| compound | symmetry | functional | remark | excess enthalpy over a mechanical mixture of Pm-3m Ag3In and Pm-3m Au3In [meV per atom] |
|---|---|---|---|---|
| AgAu2In | P4/mmm | DFT (PBEsol) | doubtful: the cell and its end members may not have kept one structure | -41.23 |